Calculated properties

formula	space group	functional	result
Ac2FePuO8	P-1, No. 2	r2SCAN+U	net spin moment 0.33 μB per atom
La8Ge3Te4S	R-3m, No. 166	r2SCAN+rVV10	bulk resistivity times mean free path along the axis where the product is largest 36.1 ×10⁻¹⁶ Ω m²
Sr3Fe2MoO9	P-3m1, No. 164	r2SCAN+U	effective mass of conduction electrons within the a–b plane 1.5 m_e; m_e*[001] 3.8 m_e
Li5S2Cl	P2_1/c, No. 14	r2SCAN	mean atomic volume 16.4 Å³ per atom